Simulation summary

At the HSE level, MgCd4S2Se3 in R3m shows an elastic constant C13 of 36.05 GPa, an elastic constant C33 of 88.51 GPa, an elastic constant C44 of 15.12 GPa, a Poisson's ratio (Hill average) of 0.351, a longitudinal speed of sound in a polycrystal of 4.007 km/s and a transverse speed of sound in a polycrystal of 1.921 km/s.

At the GGA-PBEsol level, ScSbO3 in #160 shows an elastic constant C13 of 44.40 GPa, an elastic constant C33 of 105.2 GPa, an elastic constant C44 of 23.89 GPa, a Poisson's ratio (Hill average) of 0.325, a longitudinal speed of sound in a polycrystal of 5.194 km/s and a transverse speed of sound in a polycrystal of 2.644 km/s.

According to GGA-PBEsol, YAlCO in R-3m has an elastic constant C13 of 103.4 GPa, an elastic constant C33 of 272.1 GPa, an elastic constant C44 of 112.0 GPa, a Poisson's ratio (Hill average) of 0.227, a longitudinal speed of sound in a polycrystal of 8.226 km/s and a transverse speed of sound in a polycrystal of 4.886 km/s.

According to GGA-PBEsol, Zr3Pt3Ge2C in #119 has an elastic constant C13 of 145.7 GPa, an elastic constant C33 of 197.4 GPa, an elastic constant C44 of 33.85 GPa, a Poisson's ratio (Hill average) of 0.398, a longitudinal speed of sound in a polycrystal of 4.504 km/s and a transverse speed of sound in a polycrystal of 1.857 km/s.

According to GGA-PBEsol, BeCdZn2Te4 in #160 has an elastic constant C13 of 30.08 GPa, an elastic constant C33 of 98.04 GPa, an elastic constant C44 of 19.20 GPa, a Poisson's ratio (Hill average) of 0.303, a longitudinal speed of sound in a polycrystal of 3.725 km/s and a transverse speed of sound in a polycrystal of 1.982 km/s.

At the GGA-PBEsol level, D022 MoNi3 in #139 shows an elastic constant C13 of 204.4 GPa, an elastic constant C33 of 364.7 GPa, an elastic constant C44 of 152.4 GPa, a Poisson's ratio (Hill average) of 0.318, a longitudinal speed of sound in a polycrystal of 6.397 km/s and a transverse speed of sound in a polycrystal of 3.305 km/s.

At the vdW-DF-C09 level, Ba3Mg3Sb2AsH3 in #146 shows an elastic constant C13 of 22.13 GPa, an elastic constant C33 of 36.72 GPa, an elastic constant C44 of 33.72 GPa, a Poisson's ratio (Hill average) of 0.211, a longitudinal speed of sound in a polycrystal of 3.970 km/s and a transverse speed of sound in a polycrystal of 2.402 km/s.

According to GGA-PBEsol, MgHg2ZnS4 in #160 has an elastic constant C13 of 44.86 GPa, an elastic constant C33 of 103.8 GPa, an elastic constant C44 of 15.95 GPa, a Poisson's ratio (Hill average) of 0.365, a longitudinal speed of sound in a polycrystal of 3.949 km/s and a transverse speed of sound in a polycrystal of 1.819 km/s.

At the GGA-PBEsol level, Ga4AlP3As2 in #160 shows an elastic constant C13 of 38.19 GPa, an elastic constant C33 of 160.4 GPa, an elastic constant C44 of 41.79 GPa, a Poisson's ratio (Hill average) of 0.249, a Vickers hardness (empirical estimate) of 7.180 GPa and a longitudinal speed of sound in a polycrystal of 5.749 km/s.

At the GGA-PBEsol level, PtCdAg2 in #99 shows an elastic constant C13 of 121.8 GPa, an elastic constant C33 of 160.5 GPa, an elastic constant C44 of 61.91 GPa, a Drude plasma energy (mean over directions) of 7.066 eV, a Drude plasma energy (in the basal plane) of 6.987 eV and a Drude plasma energy (along c) of 7.221 eV.

At the rVV10 level, ZrHf2S2Se4 in #156 shows an elastic constant C13 of 11.36 GPa, an elastic constant C33 of 43.06 GPa, an elastic constant C44 of 10.61 GPa and a Poisson's ratio (Hill average) of 0.238.

At the GGA-PBEsol level, BaPd2 in #191 shows an elastic constant C13 of 35.14 GPa, an elastic constant C33 of 71.95 GPa, an elastic constant C44 of 18.56 GPa, a Poisson's ratio (Hill average) of 0.341, a longitudinal speed of sound in a polycrystal of 3.478 km/s and a transverse speed of sound in a polycrystal of 1.710 km/s.

According to GGA-PBEsol, PdCo8 in #139 has an elastic constant C13 of 188.2 GPa, an elastic constant C33 of 319.0 GPa, an elastic constant C44 of 156.9 GPa, a largest spin moment on one atom of 1.731 μB, a Poisson's ratio (Hill average) of 0.295 and a longitudinal speed of sound in a polycrystal of 6.243 km/s.

According to GGA-PBEsol, InB4P4Sb in I-4 has an elastic constant C13 of 80.23 GPa, an elastic constant C33 of 230.1 GPa, an elastic constant C44 of 118.6 GPa, a Poisson's ratio (Hill average) of 0.195, a Vickers hardness (empirical estimate) of 14.64 GPa and a longitudinal speed of sound in a polycrystal of 7.518 km/s.

At the GGA-PBEsol level, LuCuO2 in #194 shows an elastic constant C13 of 103.1 GPa, an elastic constant C33 of 320.2 GPa, an elastic constant C44 of 14.45 GPa and a Poisson's ratio (Hill average) of 0.372.

According to GGA-PBEsol, GaAl4P4As in #160 has an elastic constant C13 of 43.84 GPa, an elastic constant C33 of 162.5 GPa, an elastic constant C44 of 39.86 GPa, a Poisson's ratio (Hill average) of 0.269, a Vickers hardness (empirical estimate) of 6.867 GPa and a longitudinal speed of sound in a polycrystal of 6.927 km/s.

According to GGA-PBEsol, AgCuCo2O4 in P-6m2 has an elastic constant C13 of 133.6 GPa, an elastic constant C33 of 429.1 GPa, an elastic constant C44 of 28.73 GPa, a Poisson's ratio (Hill average) of 0.354, a longitudinal speed of sound in a polycrystal of 6.209 km/s and a transverse speed of sound in a polycrystal of 2.950 km/s.

At the HSE level, Ru2CuZn in #99 shows an elastic constant C13 of 150.1 GPa, an elastic constant C33 of 225.1 GPa, an elastic constant C44 of 132.5 GPa, a Poisson's ratio (Hill average) of 0.265, a longitudinal speed of sound in a polycrystal of 5.665 km/s and a transverse speed of sound in a polycrystal of 3.206 km/s.

At the GGA-PBEsol level, WRuCu2 in I4/mmm shows an elastic constant C13 of 192.8 GPa, an elastic constant C33 of 296.8 GPa, an elastic constant C44 of 138.1 GPa, a Drude plasma energy (mean over directions) of 5.726 eV, a Drude plasma energy (in the basal plane) of 6.492 eV and a Drude plasma energy (along c) of 3.751 eV.

At the GGA-PBEsol level, ZrRhAg2 in #139 shows an elastic constant C13 of 112.2 GPa, an elastic constant C33 of 217.9 GPa, an elastic constant C44 of 78.41 GPa, a Drude plasma energy (mean over directions) of 4.393 eV, a Drude plasma energy (in the basal plane) of 4.918 eV and a Drude plasma energy (along c) of 3.086 eV.

At the GGA-PBEsol level, CaNbP2 in #166 shows an elastic constant C13 of 75.18 GPa, an elastic constant C33 of 166.9 GPa, an elastic constant C44 of 87.25 GPa, a Drude plasma energy (mean over directions) of 3.932 eV, a Drude plasma energy (in the basal plane) of 4.422 eV and a Drude plasma energy (along c) of 2.696 eV.

According to GGA-PBEsol, Cu2GaBS4 in #82 has an elastic constant C13 of 84.43 GPa, an elastic constant C33 of 149.7 GPa, an elastic constant C44 of 63.78 GPa, a Poisson's ratio (Hill average) of 0.298, a longitudinal speed of sound in a polycrystal of 6.237 km/s and a transverse speed of sound in a polycrystal of 3.346 km/s.

According to GGA-PBEsol, Ti2NiAg in #123 has an elastic constant C13 of 121.4 GPa, an elastic constant C33 of 198.3 GPa, an elastic constant C44 of 75.04 GPa, a Drude plasma energy (mean over directions) of 5.392 eV, a Drude plasma energy (in the basal plane) of 5.693 eV and a Drude plasma energy (along c) of 4.732 eV.

According to GGA-PBEsol, Al3As2Sb in #156 has an elastic constant C13 of 34.49 GPa, an elastic constant C33 of 126.9 GPa, an elastic constant C44 of 30.40 GPa, a Poisson's ratio (Hill average) of 0.270, a Vickers hardness (empirical estimate) of 5.257 GPa and a longitudinal speed of sound in a polycrystal of 5.322 km/s.